Computed values

Task: estimate the r2SCAN+rVV10 result for a shorted capacitor of wurtzite ZnO (0001) between N-ended ZrN(111) electrodes (8 cation planes thick, rock-salt ZrN strained to fit the film, abrupt single-domain model) (remark: not checked against measurements; carriers spilled into the film in r2SCAN+rVV10, so barriers and fields reflect a pinned band edge, not the interface).
Answer: out-of-plane polarization ratio P_mid-film/P_bulk 95 %

Task: estimate the r2SCAN+rVV10 result for a ferroelectric Pca2_1 Hf0.5Zr0.5O2(001) film sandwiched between Ti-terminated TiN(111) electrodes under short-circuit conditions (8 cation planes thick, ordered alloy, rock-salt TiN strained to fit the film, single domain, polarization counted from cubic fluorite, with Ga in place of all the outermost cations and 1/2 O removed for each outermost cation at its top interface, polarized toward the top interface) (remark: not checked against measurements; an interface reacted).
Answer: out-of-plane polarization ratio P_mid-film/P_bulk 109 %

Q: What does r2SCAN+rVV10 give for a shorted capacitor of polar (Pca21) Hf0.5Zr0.5O2 (111) between Ru(0001) electrodes (6 cation planes thick, ordered alloy, hcp Ru strained to fit the film, abrupt single-domain model, polarization counted from cubic fluorite, with W in place of the metal of the electrode's first plane at its top interface, polarized toward the top interface) (remark: not checked against measurements; the film became distorted at an interface)?
A: The out-of-plane polarization ratio P_mid-film/P_bulk is 82 %.

Task: estimate the r2SCAN+rVV10 result for a shorted capacitor of polar (Pca21) Hf0.5Zr0.5O2 (001) between O-ended RuO2(100) electrodes (8 cation planes thick, ordered alloy, rutile RuO2 strained to fit the film, abrupt single-domain model, polarization counted from cubic fluorite, with 1 O added for each outermost cation at its top interface, polarized away from the top interface) (remark: not checked against measurements).
Answer: out-of-plane polarization ratio P_mid-film/P_bulk 61 %